Computed values

CrI2 in I41/amd | HSE06 hybrid DFT | calculated smallest valence-to-conduction band separation at the same k-point: 2.48 eV
GeN in Pbca | r2SCAN meta-GGA | calculated smallest valence-to-conduction band separation at the same k-point: 1.56 eV
CoPtGa2O6 in Ibca | HSE06 hybrid DFT | calculated smallest valence-to-conduction band separation at the same k-point: 2.69 eV | crystallographic density D$_x$: 7.85 g/cm³
Na$_6$P$_4$O$_{10}$·4H$_2$O in P-1 | HSE06 hybrid DFT | calculated smallest valence-to-conduction band separation at the same k-point: 4.98 eV
AsSe$_2$ in C2 | HSE06 hybrid DFT | calculated smallest valence-to-conduction band separation at the same k-point: 1.89 eV
MgFe$_4$O$_5$ in P-1 | r2SCAN+U | calculated smallest valence-to-conduction band separation at the same k-point: 2.00 eV
SF2 in P42/mnm | HSE06 hybrid DFT | calculated smallest valence-to-conduction band separation at the same k-point: 2.47 eV
Li$_5$BeMn$_2$N$_3$S in Pc | HSE06 hybrid DFT | calculated smallest valence-to-conduction band separation at the same k-point: 2.13 eV
Ag$_3$ScO$_3$ in R-3c | r2SCAN meta-GGA | calculated smallest valence-to-conduction band separation at the same k-point: 0.83 eV
As$_2$Te$_2$Se in R-3m | HSE06 hybrid DFT | calculated smallest valence-to-conduction band separation at the same k-point: 0.90 eV
Ti$_2$VO$_6$ in Ima2 | r2SCAN+U | calculated smallest valence-to-conduction band separation at the same k-point: 1.17 eV
BiInO$_3$ in Pbam | HSE06 hybrid DFT | calculated smallest valence-to-conduction band separation at the same k-point: 3.90 eV
ZnAlSbSe in Pca2$_1$ | HSE06 hybrid DFT | calculated smallest valence-to-conduction band separation at the same k-point: 2.22 eV
LaGeO2(PO4) in P2/c | r2SCAN+rVV10 | calculated smallest valence-to-conduction band separation at the same k-point: 4.55 eV
AlPO$_4$ in Imm2 | HSE06 hybrid DFT | calculated smallest valence-to-conduction band separation at the same k-point: 5.94 eV
LuZrO$_3$F in R3m | r2SCAN meta-GGA | calculated smallest valence-to-conduction band separation at the same k-point: 4.46 eV
Li$_{15}$Mn$_4$O(PO$_4$)$_3$P$_4$ in P-42m | HSE06 hybrid DFT | calculated smallest valence-to-conduction band separation at the same k-point: 2.40 eV | crystallographic density D$_x$: 2.68 g/cm³ | formation energy with respect to competing phases: 50 meV atom⁻¹
NaFe$_2$O$_5$ in Cmcm | HSE06 hybrid DFT | calculated smallest valence-to-conduction band separation at the same k-point: 1.31 eV
CsCaP in P4/nmm | LAK | calculated smallest valence-to-conduction band separation at the same k-point: 2.13 eV | calculated fundamental gap including spin–orbit effects: 1.93 eV
ZnP4 in P21/c | LAK | calculated smallest valence-to-conduction band separation at the same k-point: 1.14 eV
Tm$_2$S$_3$ in C2/m | r2SCAN meta-GGA (remark: 4f levels left out) | calculated smallest valence-to-conduction band separation at the same k-point: 1.64 eV
Ge$_3$N$_4$ in Cmcm | HSE06 hybrid DFT | calculated smallest valence-to-conduction band separation at the same k-point: 1.28 eV | calculated fundamental gap including spin–orbit effects: 0.65 eV
Cu$_3$Zn$_2$O$_5$ in C2 | r2SCAN meta-GGA | calculated smallest valence-to-conduction band separation at the same k-point: 0.52 eV
NbSiO$_4$ in P2$_1$ | r2SCAN meta-GGA | calculated smallest valence-to-conduction band separation at the same k-point: 0.32 eV
Al$_2$ZrO$_5$ in P-1 | HSE06 hybrid DFT | calculated smallest valence-to-conduction band separation at the same k-point: 5.90 eV | calculated fundamental gap including spin–orbit effects: 5.74 eV
Sr2MgAlN3 in P1 | r2SCAN meta-GGA | calculated smallest valence-to-conduction band separation at the same k-point: 2.08 eV
BaSc$_2$(SeO$_3$)$_4$ in P-1 | HSE06 hybrid DFT | calculated smallest valence-to-conduction band separation at the same k-point: 5.61 eV
CoAlB$_3$O$_7$(OH) in Cmce | HSE06 hybrid DFT | calculated smallest valence-to-conduction band separation at the same k-point: 3.81 eV
BiRuO$_5$ in P2$_1$ | r2SCAN+rVV10 | calculated smallest valence-to-conduction band separation at the same k-point: 0.56 eV
MgZnBeS$_3$ in Cc | r2SCAN+rVV10 | calculated smallest valence-to-conduction band separation at the same k-point: 3.81 eV
FeTe2Tl in #15 | HSE06 hybrid DFT | calculated smallest valence-to-conduction band separation at the same k-point: 1.25 eV | calculated fundamental gap including spin–orbit effects: 1.15 eV [measured: FeTe2Tl (phase not stated): band gap 0.42 eV (electrical conductivity vs temperature)]
LaYMn$_2$As$_2$Te$_2$ in Pmm2 | HSE06 hybrid DFT | calculated smallest valence-to-conduction band separation at the same k-point: 0.70 eV | calculated fundamental gap including spin–orbit effects: 0.54 eV